DFT results

We ran harmonic transition-state theory on r2SCAN+rVV10//rev-vdW-DF2 on the reaction Cu(CH3N(CH3)CH2C(CH3)O)(dmap)* → Cu(dmap)* + CH3N(CH3)CH2C(CH3)O* on Cu(111) (dmap: 1-dimethylamino-2-propoxide) (remark: the same calculation in rev-vdW-DF2 missed its lab check on barriers; no saddle was found on the path) and found that its log10(kf/s⁻¹) at 200 °C is 12.1, its log10(kf/s⁻¹) at 300 °C is 12.5, its log10(kf/s⁻¹) at 400 °C is 12.7 and its log10 of the backward rate constant in site⁻¹ s⁻¹ at 300 °C and unit coverages is 12.8.

When H2 adsorbed on Mo(110) with an Br precoverage of 6.2 nm⁻² (in-plane cell area 1.12 nm²) is calculated with rev-vdW-DF2, the net Bader charge of the adsorbate is -0.12 e, the adsorbate-induced work function change is -0.03 eV and the highest-frequency harmonic mode of the adsorbate is 2742 cm-1.

When the ligand transfer F* + TiCl4 → Cl* + TiFCl3, which hands Cl to a top Hf atom (originally bonded to 5 F and 3 O; already with 1 Cl in place of as many F) on fluorinated monoclinic HfO2(-111), with 18.3 F per nm² (1.31 nm² cell) is calculated with HSE06-D3(BJ)//r2SCAN+rVV10 (remark: not checked against measurements; the ligand ends on another atom; the starting surface has a lower form; the surface is metastable, as it has a lower form), the ΔE_rxn (separated reactants → separated products) is -0.01 eV and the reaction energy of the product desorption step is 0.34 eV.

When the gas-phase dissociative electron attachment e⁻ + AlF3(OMe2) → AlF2(OMe2)⁻ (as loosely held pieces) + F is calculated with CCSD(T)//ωB97X-D3(BJ) (remark: not checked against measurements), the reaction threshold energy from thermochemistry at 0 K is 5.98 eV.

We ran DFT (r2SCAN) on V_O defect in the interface region of a-Al2O3 on a-In3GaZn2O8 (2-coordinated site (all Al) in amorphous Al2O3, 2.1 Å away from interface 2) (remark: one site in one model; one charge is only metastable; not converged with the cell's size; a lower structure may be missing; the same calculation in HSE06 missed its lab check) and found that its Et − Ev (+2/+1), a-In3GaZn2O8 is 2.86 eV and its Et − Ev (+2/0), a-In3GaZn2O8 is 2.26 eV.

We ran optB86b-vdW on a 5-layer stack of BN in Ab Ca Bc Cb Ba stacking (stacking listed bottom to top, anions in uppercase) (remark: not checked against measurements) and found that its atom-averaged electrostatic potential of layer 2 minus that of layer 1 (counting from the bottom) is -117.8 mV, its atom-averaged electrostatic potential of layer 3 minus that of layer 2 (counting from the bottom) is -141.5 mV, its atom-averaged electrostatic potential of layer 4 minus that of layer 3 (counting from the bottom) is -1.0 mV and its atom-averaged electrostatic potential of layer 5 minus that of layer 4 (counting from the bottom) is 114.4 mV.

We ran LC-ωPBE-D3(BJ)/SMD//B3LYP-D4 on the B-O bond-breaking reaction in wet etching of borosilicate glass (modeled as a BF2-OSi(OH)3 cluster) by aqueous H3PO4 (3 extra explicit H2O, [etchant] = 1 M, associative alternative to the lowest pathway found) (remark: this method missed its lab check; rough, as a constrained structure stands in for a saddle) and found that its free energy of activation ΔG_act (25 °C, max. rise from reactants or any prior minimum) is 81.9 kJ mol⁻¹.

When Ge on B's site in zinc-blende BP in F-43m is calculated with DFT (r2SCAN), the Bader charge on Ge for defect charge state q = +1 is 0.74 e.

We ran HSE06 (partly with r2SCAN force constants) + T-matrix and Boltzmann transport on the F(Sb) defect in GaSb (uncharged, F shifted off its lattice site, akin to an interstitial next to a vacancy, 1E20 defects per cm³) (remark: the same calculation in r2SCAN missed its lab check; from a small supercell, whose images affect the defect strongly) and found that its mean phonon-defect scattering rate at 0.5 THz (force-constant perturbation only) is 0.31 ns⁻¹, its mean phonon-defect scattering rate at 1 THz (force-constant perturbation only) is 10 ns⁻¹, its mean phonon-defect scattering rate at 1.5 THz (force-constant perturbation only) is 89 ns⁻¹, its mean phonon-defect scattering rate at 2 THz (force-constant perturbation only) is 86 ns⁻¹ and its mean phonon-defect scattering rate at 3 THz (force-constant perturbation only) is 180 ns⁻¹.

We ran r2SCAN on HSE06 geometries on the Ta(Si) defect in Si (charge -1, spin 1, about Td symmetry, nucleus: Si with 4 Si at 2.36 Å, 6.67 Å from the atom with the most spin, mean of 12 alike) and found that its site spin magnetisation (Voronoi-cell integration) is 0.001 electrons.

We ran ωB97M-V//ωB97X-D3(BJ) on the gas-phase dissociation Co(CO)2(NO)(NH3) → Co(CO)2(NO) + NH3 (remark: not checked against measurements; spin-contaminated) and found that its bond dissociation energy D_0 is 0.91 eV.

When the reaction O-[C4H12NSi]* + HfCl4 → O-HfCl3* + [C4H12NSi]Cl at a full inhibitor layer of bis(dimethylamino)dimethylsilane (bound by SiMe2(NMe2)2 + H* → SiC4H12N* + C2H7N; 2.0 per nm²), less one molecule per cell, on β-Si3N4(0001) with mixed OH/NH termination (6.0 and 6.0 groups per nm², respectively) (10 Pa gas pressure, 1.50 nm² cell) is calculated with transition-state theory on r2SCAN+rVV10 (remark: not checked against measurements; the slab has a lower form; with estimated vibrations), the lg(r_net / s⁻¹) per site, competing pathways excluded, T = 150 °C is -30.8, the lg(r_net / s⁻¹) per site, competing pathways excluded, T = 250 °C is -22.4 and the lg(r_net / s⁻¹) per site, competing pathways excluded, T = 350 °C is -17.5.

When an O atom (bonded to 2 In and 2 Zn at 1.99 to 2.20 Å) in amorphous In-Ga-Zn oxide (In:Ga:Zn = 5:1:6) (defect-free, quenched sample 1) is calculated with LAK on r2SCAN geometries (remark: such values missed their lab check; a learned potential made the glass; the sign means little, as η is near 1), the ¹⁷O quadrupolar coupling constant C_Q is 2.25 MHz.

When sodium atom replacing tungsten in a free-standing 2H-WS2 monolayer is calculated with rev-vdW-DF2 (remark: such values missed their lab check), the charge-state transition level (1−/2−) referenced to the VBM is 1.99 eV, the charge-state transition level (1−/2−) under the CBM is -0.13 eV and the (-1/-2) transition level referenced to vacuum is -3.94 eV.

We ran hybrid DFT (HSE06) on the (Mg(Al)–H(i)) defect complex in α-Al2O3 in R-3c (charge -1, spin 1/2, about C3 symmetry, nucleus: O with 4 Al at 1.88 to 1.99 Å and 1 H at 2.03 Å, 2.03 Å from the atom with the most spin, mean of 3 alike) (remark: this charge is never the stable one) and found that its net p-electron spin within the atom's projector augmented-wave sphere is 0.045 electrons.

We ran ωB97X-D3(BJ) on the transition state of the gas-phase reaction CoCp(CO) + SiH3OH → CoH(OSiH3)Cp(CO) (singlet path; second reactant: a molecular model of a lone silanol, in its smallest model; surface modeled: silica) and found that its absolute value of the imaginary frequency is 1205 cm-1 and its Hirshfeld fragment charge (first reactant) is 0.19 e.

When the reaction O-H* + SiH3(NiPr2) → O-SiH2(NiPr2)* + H2 (first ligand exchange) on a-SiO2 surface with an areal OH density of 4.1 × 10¹⁴ cm⁻² (in-plane supercell area of 1.45 nm²) is calculated with RPBE//r2SCAN+rVV10 (remark: r2SCAN+rVV10 missed its lab check on barriers; one patch of a glass that a learned potential made), the E(TS) − E(adsorbed reactants) is 1.59 eV, the ΔE‡ relative to separated reactants is 1.71 eV and the activation barrier for the reverse reaction, starting from the adsorbed products is 2.03 eV.

When CaHfO3 (perovskite) ((001) epilayer, biaxial strain +3%, SG P21/m, pseudocubic a ≤ b, single domain, T = 0 K, const. strain) is calculated with DFT (PBEsol) (remark: not checked against measurements), the ΔD/(ε0 ΔE) normal to the film between E = ±1 MV/cm is 23.4, the induced polarization along the film normal at E = 1 MV/cm is 1.98 μC/cm² and the electrostatic energy density stored at 1 MV/cm along the film normal is 0.99 J/cm³.

When the reaction S-S + HF → S-F + H-S of one molecule with one S-S bond in a-GeS2 (at one 2.06 Å bond picked for a low transition state, with the attacked S bonded to 2 S, and the leaving S to 1 S and 1 Ge at an angle of 96° to the bond, before the molecule comes) is calculated with r2SCAN+rVV10 (remark: a learned potential made the glass), the net atomic charge on the attacked S (Bader) is 0.02 e and the Bader charge of the leaving sulfur is -0.35 e.

When the 180° domain wall on (11-20) in wurtzite ZnO (the armchair inversion boundary, at -1% biaxial strain across the polar axis) is calculated with r2SCAN+rVV10, the mean Zn bond length inside a domain is 1.960 Å, the Zn mean bond length (domain wall) is 1.958 Å and the d_mean(Zn) at the domain-wall-motion transition state is 1.953 Å.

When the gas-phase reaction CH2CHNH2 → CH2CH + NH2 is calculated with a collision-limit estimate on PBE0-D3(BJ) with Lindemann falloff (remark: not checked against measurements), the log10 of the upper-bound rate coefficient in s⁻¹ (300 °C, 100 Pa N2 buffer gas) is -20.8.

We ran rev-vdW-DF2 on the reaction Ru(cymene)(tmm)* → Ru(CH2C(CH)CH2)(cymene)* + H* on Ru(0001) precovered with 10.1 H per nm² (1.59 nm² cell, cymene: p-cymene, tmm: trimethylenemethane) (remark: this method missed its lab check on clean surfaces' barriers; the search may have missed a lower arrangement of the layer; any barrier to entering the layer is left out) and found that its ETS − E(gas-phase reactant) is -1.04 eV.

When the gas-phase reaction MoF6 + Si(OH)(NH2)3 → Mo(OSi(NH2)3)F5 + HF (second reactant: a molecular model of a silanol on nitride; surface modeled: silicon nitride) is calculated with transition-state theory with Eckart tunneling on PW6B95-D3(BJ)//ωB97X-D3(BJ) (remark: not checked against measurements), the log10 k at 100 °C (high-pressure limit, k in cm³ molecule⁻¹ s⁻¹) is -20.3, the log10 k at 200 °C (high-pressure limit, k in cm³ molecule⁻¹ s⁻¹) is -19.3, the log10 k at 300 °C (high-pressure limit, k in cm³ molecule⁻¹ s⁻¹) is -18.6 and the log10 k at 400 °C (high-pressure limit, k in cm³ molecule⁻¹ s⁻¹) is -18.1.

We ran HSE06 on r2SCAN+rVV10 geometries on the tetragonal (P42/nmc) phase of HfO2 doped with Ca on 3.12% of cation sites, with 1.56% of the O sites vacant for charge compensation (epitaxially strained to the (001) plane of the polar phase at -1% biaxial strain, in its own lowest-energy orientation, single Hf31CaO63 SQS) (remark: not checked against measurements) and found that its top of the occupied states relative to that of the polar orthorhombic Pca2_1 film, anion-aligned is -0.03 eV and its ΔEC relative to the polar Pca21 film (aligned at the anions) is 0.55 eV.

When an O vacancy in a stack of amorphous Al2O3 between W(110) electrodes with 6.2 more O per nm² (1.4 Å from the electrode's outer plane at interface 2, at a site bonded to 1 Al + 3 W, 8.8×10¹³ per cm²) is calculated with DFT (PBEsol) (remark: one site in one model; only its sign was checked against measurements), the ΔΦe, positive for increasing effective work function is -0.02 eV.

We ran DFT (PBEsol) on the (Ge(Ni)–V(Ni)) defect complex in MnP-type NiSi (at the global minimum of its migration energy profile) (remark: a rival form or path lies close; not checked against measurements) and found that its Ω_rel is 2.4 Å³.

We ran DFT (r2SCAN) on a Ga atom (bonded to 4 O at 1.84 to 1.89 Å) in amorphous oxide of In and Ga in the atomic ratio 1:1 (defect-free, melt-quenched sample 2) (remark: such values missed their lab check; a learned potential made the glass) and found that its nuclear quadrupole coupling constant C_Q of ⁷¹Ga is 10.6 MHz and its electric field gradient asymmetry parameter is 0.27.

When the Cu(Ga) defect in GaN (charge +1, spin 3/2, about C3v symmetry, nucleus: Cu with 4 N at 1.96 Å, part of the defect and with the most spin) is calculated with PBEsol on HSE06 geometries, the site spin magnetisation (Voronoi-cell integration) is 0.785 electrons.

When the elementary step SiClF3* + * → SiF3* + Cl* on tetragonal MoSi2(112) with Si termination is calculated with harmonic transition-state theory on r2SCAN+rVV10//rev-vdW-DF2 (remark: the same calculation in rev-vdW-DF2 missed its lab check on barriers), the log10(kf/s⁻¹) at 200 °C is 4.9, the log10(kf/s⁻¹) at 300 °C is 6.2, the log10(kf/s⁻¹) at 400 °C is 7.0, the log10 of the backward rate constant in site⁻¹ s⁻¹ at 300 °C and unit coverages is -4.7 and the log10 of the probability of reaction per surface impingement from the gas at 300 °C is -7.1.

When the vapor-phase ligand metathesis of Ta(CH3)3Cl2 with Si2H6 giving TaH(CH3)2Cl2 and CH3SiH2SiH3 is calculated with ωB97X-D3(BJ), the activation entropy at 298 K and 1 bar relative to the separated reactants on the singlet surface is -185.9 J/(mol K) and the zero-point energy of the singlet transition state relative to the separated reactants is 15.8 kJ mol⁻¹.

We ran ωB97M-V//ωB97X-D3(BJ) on gaseous HfCl2(OtBu)⁻ (anion of: (tert-butoxo)dichlorohafnium) and found that its spin multiplicity of the ground state is 1.

When the removal of one surface atom as ZnBr2(g) on initially bare a-InGaZnO4 with 1.7 HBr adsorbed per nm² (surface area of 1.16 nm² per cell) is calculated with r2SCAN+rVV10 (remark: not checked against measurements; a rebuilt layer, which a real surface needn't reach; an upper bound; one patch of a glass that a learned potential made), the energy required for removal at the least strongly held site found, any ligands being taken from the surface is 3.58 eV.